Computed values

| compound | system | functional | remark | result |
|---|---|---|---|---|
| Cl-covered Si(100)-p(2×1) with all dimers doubly occupied (one Cl per dimer Si) | surface Cl atom (bonded to Hf of the adsorbate; 0.9 Å below the adsorbate-free surface's top heavy atom) beside reacted Hf(OMe)4 (turned into C4H12Cl2HfO4 (with Cl2 from the slab, on Si)), surface coverage 0.85 nm⁻² | PBEsol ΔSCF on r²SCAN+rVV10 geometries | its lab check passed, but had no case like this; other products may be lower | Cl 2p3/2 XPS binding energy referred to the vacuum level of the surface before adsorption and calibrated to a single measured peak 203.50 eV |
| clean Ir(111) surface | Cl atom (bonded to 3 Ir of the surface) of reacted MoOCl4 (split into Cl3MoO (on Ir) and Cl (on Ir)), surface coverage 0.98 nm⁻² | RPBE ΔSCF on r²SCAN+rVV10 geometries | its lab check passed, but had no case like this; other products may be lower | Cl 2p3/2 core-electron binding energy (CEBE) from E_F on a scale anchored to one measured line 198.81 eV |
| dehydrated amorphous SiO₂ with strained, exposed Si sites and 1.4 free OH/nm² | Cl atom (bonded to Ta; one of 5 alike) of intact adsorbed TaCl5, surface coverage 0.69 nm⁻² | r²SCAN ΔSCF on r²SCAN+rVV10 geometries | its lab check passed, but had no case like this; one small patch, and a learned potential made the glass; the surface is metastable, as it has a lower form; at best metastable, as a reacted form is lower; a bond of the surface opens | Cl 2p3/2 XPS binding energy referred to the vacuum level of the surface before adsorption and calibrated to a single measured peak 203.15 eV |
| β-Si₃N₄ (0001) facet functionalized with NH₂ at 6.0/nm² and NH at 6.0/nm² | Cl atom (bonded to Nb; accepting 2 H bonds from N; one of 5 alike) of intact adsorbed NbCl5, surface coverage 0.67 nm⁻² | HSE06 ΔSCF on r²SCAN+rVV10 geometries | its lab check passed, but had no case like this; less sure, as electrons probably drifted into a level that the hole pulls down | Cl 2p3/2 XPS binding energy referred to the vacuum level of the surface before adsorption and calibrated to a single measured peak 203.16 eV |
| clean Mo(110) surface | Cl atom (bonded to Al) of intact adsorbed AlCl3, surface coverage 0.89 nm⁻² | PBEsol ΔSCF on r²SCAN+rVV10 geometries | its lab check passed, but had no case like this; at best metastable, as a reacted form is lower; a charge-transfer final state, so the main line may lie higher | Cl 2p3/2 core-electron binding energy (CEBE) from E_F on a scale anchored to one measured line 198.65 eV |
| bare (110) face of RuAl | Cl atom (bonded to W, and to Ru of the surface; Cl-W 2.42 Å, Cl-surface Ru 2.44 Å) of intact adsorbed WOCl4, surface coverage 1.00 nm⁻² | RPBE ΔSCF on r²SCAN+rVV10 geometries | its lab check passed, but had no case like this; at best metastable, as a reacted form is lower | Cl 2p3/2 core-electron binding energy (CEBE) from E_F on a scale anchored to one measured line 198.64 eV |
| Ru(0001), with a quarter layer of O in hcp hollows (2×2) | Cl atom (in Cl3MoO; bonded to Mo, and to Ru of the surface; one of 2 alike) of reacted MoOCl4 (split into Cl3MoO (on O and Ru) and Cl (on Ru)), coverage 0.99 per nm² | PBEsol ΔSCF on r²SCAN+rVV10 geometries | its lab check passed, but had no case like this; other products may be lower | Cl 2p3/2 core-electron binding energy (CEBE) from E_F on a scale anchored to one measured line 198.41 eV |
| bare, unpassivated (0001) surface of the α polymorph of Al₂O₃ | Cl atom (bonded to Si; one of 4 alike) of intact adsorbed Si2Cl6, surface coverage 0.73 nm⁻² | PBEsol ΔSCF on r²SCAN+rVV10 geometries | its lab check passed, but had no case like this; at best metastable, as a reacted form is lower | Cl 2p3/2 XPS binding energy referred to the vacuum level of the surface before adsorption and calibrated to a single measured peak 206.16 eV |
| fluorinated monoclinic HfO2(-111), with 18.3 F per nm² | Cl atom (bonded to Si, and to Hf of the surface) of intact adsorbed SiMe3Cl, coverage 0.76 per nm² | HSE06 ΔSCF on r²SCAN+rVV10 geometries | its lab check passed, but had no case like this; the surface is metastable, as it has a lower form; a bond of the surface opens | Cl 2p3/2 XPS binding energy referred to the vacuum level of the surface before adsorption and calibrated to a single measured peak 206.86 eV |